compound; system; theory; remark; result
gas-phase reaction Hf(N(CH3)2)3Cp + SiH3OH → Hf(N(CH3)2)2(OSiH3)Cp + HN(CH3)2; "second reactant: a molecular model of a lone silanol, in its smallest model; surface modeled: silica"; PBE0-D3(BJ)//ωB97X-D3(BJ); not checked against measurements; enthalpy of the singlet transition state relative to the separated reactants at 298 K -28.5 kJ/mol
gas-phase reaction La(OiPr)3 + H2O → La(OH)(OiPr)2 + iPrOH; -; CCSD(T)//PBE0-D3(BJ); "not checked against measurements; the saddle lies below the separated products; the reactants first form a complex; the barrier from the reactants' complex may be much higher"; HTS − ΣH(separated reactants) at 298 K, one step -65.4 kJ/mol
the gas-phase reaction Al(C2H5)2(CH3) → AlH(C2H5)(CH3) + C2H4; -; ωB97M-V//PBE0-D3(BJ) in PySCF; this method missed its lab check on main-group barriers; ΔH‡ at 298 K for one step 126.7 kJ/mol
the gas-phase abstraction Ru(C6H6)(chd) + Cl → Ru(cyclo[CH2CHCHCHCHCH])(C6H6) + HCl; chd: 1,3-cyclohexadiene; ωB97M-V//ωB97X-D3(BJ); "this method missed its lab check on activation energies; the saddle lies below the separated products"; ΔH‡ (298 K, doublet path, vs. separated reactants) -81.6 kJ/mol
gas-phase reaction In(OEt) → In(OH) + C2H4; -; PBE0-D3(BJ); not checked against measurements; "enthalpy of activation, ΔH‡, at T = 298 K for one step 249.9 kJ/mol; single-step entropy of the transition state relative to the reactants at 298 K and 1 bar 3 J/(mol K)"
gas-phase reaction MoO2Br2 + SiCl(OSiH3)3 → MoO(OSi(OSiH3)3)Br2Cl; "second reactant: a molecular model of a chloride; surface modeled: silica"; PW6B95-D3(BJ)//ωB97X-D3(BJ); "not checked against measurements; another of the model's groups binds in the highest saddle, which may lie too low"; enthalpy of the singlet transition state relative to the separated reactants at 298 K 53.8 kJ/mol
gas-phase reaction SiHMe(OEt)2 + NH3 → SiMe(NH2)(OEt)2 + H2; -; PBE0-D3(BJ); "not checked against measurements; the barrier from the reactants' complex may be much higher"; "HTS − ΣH(separated reactants) at 298 K, one step 132.8 kJ/mol; activation entropy at 298 K and 1 bar for a single step, relative to separated reactants -164 J/(mol K)"
the gas-phase ligand exchange Si(CH3)3(N(CH3)2) + AlCl3 → SiCl(CH3)3 + Al(N(CH3)2)Cl2; -; ωB97M-V//ωB97X-D3(BJ); "not checked against measurements; the saddle lies below the separated products"; enthalpy of the singlet transition state relative to the separated reactants at 298 K -14.9 kJ/mol